First-principles data

compound & case & method & remark & stable charge state (E$_F$ at VBM of orthorhombic Hf$_{0.5}$Zr$_{0.5}$O$_2$) [e] & equilibrium defect charge state for E$_F$ at the orthorhombic Hf$_{0.5}$Zr$_{0.5}$O$_2$ CBM [e] \\
\hline
O vacancy with added N near the interface of orthorhombic Hf0.5Zr0.5O2(100) on amorphous SiO2 & 0.7 Å into the orthorhombic Hf0.5Zr0.5O2 from interface 1 & DFT-r2SCAN & one site in one model; shallow levels aren't counted; includes a wider rearrangement of the stack; its depth differs with its charge & 4 & -1 \\